Computed values

HSE06 hybrid DFT run on Sr2IrZn (space group R3m), (11-20) surface, 15.1 Å film finished: calculated band gap = 0.00 eV